Formula & Case & Functional & Remark & Result \\
\hline
atomic F adsorbed on bare tetragonal SrTiO3(001), SrO-ended & at an adsorbate coverage of 0.83 per square nanometre & ωB97M-V//r2SCAN+rVV10 & not checked against measurements; the real surface's reconstruction is left out & binding energy to the surface (negative if bound) -2.96 eV; E(adsorbate/surface) − E(surface) − ½E(F₂) -2.14 eV \\
SiH₄ on clean monoclinic HfO₂(001) & 0.95 intact molecules per nm² & RPBE-D3//r2SCAN+rVV10 & not checked against measurements; the surface is metastable, as it has a lower form; at best metastable, as a reacted form is lower in r2SCAN+rVV10; a bond of the surface opens & binding energy to the surface (negative if bound) -0.99 eV \\
C₂H₆ on clean Ni(111) & 1.20 intact molecules per nm² & rev-vdW-DF2 & the same calculation in r2SCAN+rVV10 missed its lab check & binding energy to the surface (negative if bound) -0.24 eV \\
AlMe2Cl adsorbed on bare rutile TiO2(110) & coverage 0.87 per nm², intact & rev-vdW-DF2//r2SCAN+rVV10 & not checked against measurements; depends on the slab's thickness; counts from the monomer, though the vapour can be largely dimers & binding energy to the surface (negative if bound) -1.81 eV \\
SiH₃Br adsorbate on NbSi₂(101̄2), Si-terminated & - & rev-vdW-DF2 & this method missed its lab check & ΔE_ads (negative for stable adsorption) -1.01 eV; formation energy referenced to gas-phase SiH₄, HBr and H₂ -1.74 eV \\
CH₂CHCHCH₂_ads on ruthenium (0001) & - & optB88-vdW//rev-vdW-DF2 & the same calculation in rev-vdW-DF2 missed its lab check & ΔE_ads (negative for stable adsorption) -2.27 eV; E_form using CH₄ gas and H₂ gas as references 2.43 eV \\
Si(OH)(OtBu)3 adsorbed on hydroxylated α-Al2O3(0001), with 15.3 bridging OH per nm² & coverage 0.73 per nm², intact & HSE06-D3//r2SCAN+rVV10 & not checked against measurements & binding energy to the surface (negative if bound) -1.66 eV \\
AlMe2Cl adsorbed on bare Si(100), with buckled dimers (p(2×2)) & coverage 0.85 per nm², intact & RPBE-D3//r2SCAN+rVV10 & the same calculation in r2SCAN+rVV10 missed its lab check; partly dissociated, with a bond stretched by over 18%; counts from the monomer, though the vapour can be largely dimers; at best metastable, as a reacted form is lower in r2SCAN+rVV10 & binding energy to the surface (negative if bound) -1.67 eV \\
atomic Br adsorbed on Mo(111) & - & r2SCAN+rVV10//rev-vdW-DF2 & the same calculation in rev-vdW-DF2 missed its lab check & ΔE_ads (negative for stable adsorption) -4.31 eV; E_form using HBr gas and H₂ gas as references -2.62 eV \\
MoCl5 adsorbed on amorphous SiO2 with 4.1 OH per nm² & coverage 0.69 per nm², intact & HSE06-D3//r2SCAN+rVV10 & the same calculation in r2SCAN+rVV10 missed its lab check; one small patch, and a learned potential made the glass; the surface is metastable, as it has a lower form & binding energy to the surface (negative if bound) -1.05 eV \\
acetic acid on clean Ir(111) & 0.98 intact molecules per nm² & rev-vdW-DF2 & the same calculation in r2SCAN+rVV10 missed its lab check & binding energy to the surface (negative if bound) -0.80 eV \\
ZnEt2 adsorbed on hydroxylated bixbyite In2O3(111), with 3.4 bridging OH per nm² & coverage 0.56 per nm², intact & HSE06-D3//r2SCAN+rVV10 & not checked against measurements; at best metastable, as a reacted form is lower in r2SCAN+rVV10; a bond of the surface opens & binding energy to the surface (negative if bound) -1.22 eV \\
CF₃COOH on an initially clean (110) surface of NiAl & 1.08 intact molecules per nm² & r2SCAN+rVV10 & this method missed its lab check & binding energy to the surface (negative if bound) -1.38 eV \\
MoOI₄(ads) on hex. MoSi₂(101̄1) (Si-term.) & - & r2SCAN+rVV10//rev-vdW-DF2 & the same calculation in rev-vdW-DF2 missed its lab check & ΔE_ads (negative for stable adsorption) -4.39 eV; formation energy referenced to solid Mo and gas-phase HI, H₂O and H₂ -5.29 eV \\
CH₃N(CH₃)CH₂CHCH₂(ads) on NiSi(111) with Ni/Si termination & - & RPBE//rev-vdW-DF2 & the same calculation in rev-vdW-DF2 missed its lab check & ΔE_ads (negative for stable adsorption) -0.87 eV; formation energy referenced to gas-phase CH₄, NH₃ and H₂ 5.29 eV \\
RuCl₄ adsorbed on Ru/Si-terminated CsCl-type RuSi(110) & - & r2SCAN+rVV10//rev-vdW-DF2 & the same calculation in rev-vdW-DF2 missed its lab check; may be bound too weakly, as this method favours another spin & ΔE_ads (negative for stable adsorption) -4.60 eV; formation energy w.r.t. Ru(s) + HCl(g) + H₂(g) -2.75 eV \\
Hf(OMe)4 adsorbed on TiN(111), with a full layer of NH in the places of the next N & coverage 1.08 per nm², intact & vdW-DF2 & not checked against measurements; an idealized termination; counts from the monomer, though the vapour can be largely dimers & binding energy to the surface (negative if bound) -0.35 eV \\
HfCl₄ on an initially clean (110) surface of In₀.₅Ga₀.₅As & 0.69 intact molecules per nm² & HSE06-D3//r2SCAN+rVV10 & the same calculation in r2SCAN+rVV10 missed its lab check; the alloy is an ordered stand-in & binding energy to the surface (negative if bound) -1.56 eV \\
NH₂ on an initially clean (101̄0) surface of GaN & 1.01 intact molecules per nm² & r2SCAN+rVV10 & not checked against measurements & binding energy to the surface (negative if bound) -2.20 eV \\
H₂/a-InGaZnO₄ with 6.9 surface OH groups per nm² & 0.86 intact molecules per nm² & RPBE-D3//r2SCAN+rVV10 & not checked against measurements; one small patch, and a learned potential made the glass; the surface is metastable, as it has a lower form & binding energy to the surface (negative if bound) -0.14 eV \\
pyridine adsorbed on bare monoclinic WO3(001) & 0.92 intact molecules per nm² & ωB97M-V//r2SCAN+rVV10 & - & binding energy to the surface (negative if bound) -1.56 eV \\
TiCl₄ on hydroxylated hexagonal La₂O₃(0001) at 10.0 OH nm⁻² & 0.83 intact molecules per nm² & RPBE-D3//r2SCAN+rVV10 & not checked against measurements; one of several forms of this termination; the surface is metastable, as it has a lower form; a bond of the surface opens & binding energy to the surface (negative if bound) -3.22 eV \\
tBuOH adsorbed on Si0.5Ge0.5(100)-(2×1), with one H on each dimer atom & 0.82 intact molecules per nm² & ωB97M-V//r2SCAN+rVV10 & not checked against measurements; one random arrangement of the alloy; at best metastable, as a reacted form is lower in r2SCAN+rVV10 & binding energy to the surface (negative if bound) -0.41 eV \\
Mo(NMe2)4 adsorbed on amorphous Si3N4 with 4.3 NH2 and 4.3 NH per nm² & coverage 0.86 per nm², intact & ωB97M-V//r2SCAN+rVV10 & not checked against measurements; partly dissociated, with a bond stretched by over 18%; one small patch, and a learned potential made the glass; the surface is metastable, as it has a lower form; a bond of the surface opens & binding energy to the surface (negative if bound) -1.36 eV \\